r²SCAN gives a potassium interstitial defect in Lu$_{2}$Mo$_{3}$O$_{12}$ (Pbcn) a volume that one added K atom takes up of 2.5 Å³ and a change of the cell's net moment with one K atom added of 0.96 μB.